Computed values

With r2SCAN+rVV10, we obtain for P3121 AlAsO4(0001) on R-3m Sr3V2O8(0001) a work of separation of 1.63 J/m², a shortest film–substrate distance of 1.78 Å and an interfacial dipole of 3.48 eV.
With r2SCAN+rVV10, we obtain for a V₃B₄(001) [Immm]/Hf₂N₂S(0001) [P3̄m1] stack (remark: this method failed a lab check: work of separation) a work of separation of 3.57 J/m².
With r2SCAN+rVV10, we obtain for a Hf₃Ge(100) [P4₂/n]/ZnO(112̄0) [P6₃mc] stack (remark: this method failed a lab check: work of separation) a work of separation of 3.43 J/m².
Calculations on P42/nmc HfO2(100) on Fddd Sc2S3(001) with r2SCAN+rVV10 yield a work of separation of 1.67 J/m², a shortest film–substrate distance of 1.96 Å and an interfacial dipole of -0.65 eV.